formula & symmetry & functional & result \\
\hline
triclinic Na$_2$Ir(OH)$_6$ & P$\bar{1}$ & r2SCAN+rVV10 shifted to the HSE06 gap & n$_∞$ 1.77; optical dielectric constant 3.15; n at 589 nm 1.86; Δn(λ → ∞) 0.093; optical birefringence at 589 nm 0.135; photon energy hν at the 1 per micron onset of direct absorption 2.10 eV \\
RbPuSnS3 & P21/m & r2SCAN+rVV10 shifted to the HSE06 gap & n$_∞$ 2.38; optical dielectric constant 5.68; n at 589 nm 2.62; Δn(λ → ∞) 0.375; optical birefringence at 589 nm 0.559; photon energy hν at the 1 per micron onset of direct absorption 1.77 eV \\
monoclinic K$_2$Sr$_2$NpO$_6$ & C2/m & r2SCAN shifted to the HSE06 gap & n$_∞$ 1.74; optical dielectric constant 3.04; n at 589 nm 1.77; Δn(λ → ∞) 0.086; optical birefringence at 589 nm 0.093; Abbe no. 37 \\
C28H34 & P-1 & r2SCAN+rVV10 shifted to the HSE06 gap & n$_∞$ 1.77; optical dielectric constant 3.13; n at 589 nm 1.83; Δn(λ → ∞) 0.386; optical birefringence at 589 nm 0.477; Abbe no. 16 \\